Simulation summary

With HSE, we obtain for the (001) surface of HfTeO5 (C2/c) (ending in half a plane of Te over O, from the bulk band edges) an electron affinity (EA) of 4.05 eV.

Calculations on ZnSrPF (102) (P4/nmm, No. 129) (terminated by ZnF over SrP, from the bulk band edges) with r²SCAN yield an electron affinity (EA) of 2.62 eV.

With r²SCAN+rVV10, we obtain for NdK₂P₂S₇ (001) (P2₁/c, No. 14) (terminated by KS over P, from the bulk band edges) (remark: 4f levels left out) an electron affinity (EA) of 3.10 eV.

With r²SCAN, we obtain for ZnSr₂AsN (001) (P2₁/m, No. 11) (terminated by Sr over As, from the bulk band edges) an electron affinity (EA) of 1.22 eV.

Calculations on the (331) surface of cubic ZrO2 (Fm-3m) (ending in O over Zr, from the bulk band edges) with r²SCAN yield an electron affinity (EA) of 2.31 eV. As measured, ZrO2 (phase not stated) has an electron affinity of 2.5 eV.

With r²SCAN+rVV10, we obtain for the (1-10) surface of C12H10Eu2O16 (P-1) (ending in H over half a plane of O and H, from the bulk band edges) an electron affinity (EA) of 6.75 eV.

With r²SCAN, we obtain for the (011) surface of YPO4 (P21/c) (ending in O over O and YP, from the bulk band edges) an electron affinity (EA) of 1.32 eV.

Calculations on PdPb₂Br₆ (001) (P2₁/c, No. 14) (terminated by Br over Br and Pb, from the bulk band edges) with HSE yield an electron affinity (EA) of 4.35 eV.

Calculations on MgCaBaF₆ (10-11) (P-31c, No. 163) (terminated by F over BaF (out of BaF₂) and Mg, from the bulk band edges) with r²SCAN yield an electron affinity (EA) of 0.78 eV.

With HSE, we obtain for Cd₄HgSe₅ (11-20) (R3m, No. 160) (terminated by Cd4HgSe5 over Cd4HgSe5, from the bulk band edges) an electron affinity (EA) of 5.07 eV.

Calculations on SnAl₄O₇ (110) (Pmn2₁, No. 31) (terminated by Al over O, from the bulk band edges) with r²SCAN yield an electron affinity (EA) of 3.11 eV.

Calculations on monoclinic PrAl₃B₄O₁₂ (10-2) (terminated by O (out of 3 O) over a half layer of B₄O₆, 2 O (out of 3 O) and PrAl₃, from the bulk band edges) with r²SCAN (remark: 4f levels left out) yield an electron affinity (EA) of 2.54 eV.

With r²SCAN, we obtain for Ba₆SrZrB₆O₁₈ (10-11) (R-3, No. 148) (terminated by BO over SrO₂, from the bulk band edges) an electron affinity (EA) of 1.45 eV.

With r²SCAN+U, we obtain for the (111) surface of AlVW2O8 (P2/c) (ending in 2 O over 2 O and 2 O, from the bulk band edges) an electron affinity (EA) of 4.14 eV.

Calculations on HgMg₃S₄ (100) (P-43m, No. 215) (terminated by Mg (out of MgHg) over 2 S, from the bulk band edges) with r²SCAN yield an electron affinity (EA) of 3.23 eV.

With HSE, we obtain for CdGeAsP (110) (Cc, No. 9) (terminated by a half layer of As over Cd, from the bulk band edges) an electron affinity (EA) of 3.66 eV.

With HSE, we obtain for AlIn₇As₈ (100) (F-43m, No. 216) (terminated by a half layer of In over 4 As, from the bulk band edges) an electron affinity (EA) of 4.19 eV.

With r²SCAN, we obtain for Mo₃BaO₁₀ (10-1) (P2₁/c, No. 14) (terminated by 2 O over O, Mo, MoO, O, a half layer of O, Ba, O, Mo, 2 O, O, 2 O, O and Mo, pattern: 2 of 2 that end so, from the bulk band edges) an electron affinity (EA) of 5.97 eV.

Calculations on the (10-10) surface of Ca9Sn3O2 (P-3m1) (ending in CaSn over 2 Ca, from the bulk band edges) with HSE yield an electron affinity (EA) of 3.08 eV.

With r²SCAN, we obtain for NbLa₃O₇ (001) (Cmcm, No. 63) (terminated by La₂O₃ over 2 O, from the bulk band edges) an electron affinity (EA) of 0.92 eV.

Calculations on Sr₂SiS₄ (10-1) (P2₁/m, No. 11) (terminated by Sr over S, from the bulk band edges) with HSE yield an electron affinity (EA) of 1.09 eV.

With HSE, we obtain for LaCN₂F (110) (Cmcm, No. 63) (terminated by F over La, from the bulk band edges) an electron affinity (EA) of 2.18 eV.

With HSE, we obtain for Cr₂NiS₄ (20-1) (C2/m, No. 12) (terminated by S over Cr, from the bulk band edges) an electron affinity (EA) of 4.68 eV.

Calculations on the (110) surface of pseudocubic Si3P4 (P-43m) (ending in SiP2 over P, from the bulk band edges) with r²SCAN yield an electron affinity (EA) of 5.06 eV.

With HSE, we obtain for the (210) surface of Cd4BeS5 (I-4) (ending in S over Cd4BeS3, from the bulk band edges) an electron affinity (EA) of 4.14 eV.

Calculations on the (11-1) facet of gunningite (ZnSO₄·H₂O) (terminated by O over SOH, from the bulk band edges) with r²SCAN yield an electron affinity (EA) of 3.62 eV.

With HSE, we obtain for MoLa₃O₇ (110) (Cmcm, No. 63) (terminated by a half layer of O over 2 O and La, from the bulk band edges) an electron affinity (EA) of 3.17 eV.

Calculations on C₉H₁₁Cd₂NO₁₃ (001) (P-1, No. 2) (terminated by a half layer of H over H₂O, from the bulk band edges) with r²SCAN+rVV10 yield an electron affinity (EA) of 3.01 eV.

With r²SCAN, we obtain for spinel Ga₂ZnO₄ (111) (Fd-3m, No. 227) (terminated by a half layer of Ga over Zn, from the bulk band edges) an electron affinity (EA) of 2.27 eV.

Calculations on BiAuCaSr (111) (F-43m, No. 216) (terminated by a half layer of Au over Sr, from the bulk band edges) with HSE yield an electron affinity (EA) of 2.29 eV.

Calculations on the (110) surface of Cu2ZnSiTe2Se2 (C2) (ending in half a plane of Zn over Te, from the bulk band edges) with r²SCAN yield an electron affinity (EA) of 3.75 eV.

Calculations on Al₂TeSe₄ (110) (I4/m, No. 87) (terminated by a half layer of Te over Se, from the bulk band edges) with HSE yield an electron affinity (EA) of 3.46 eV.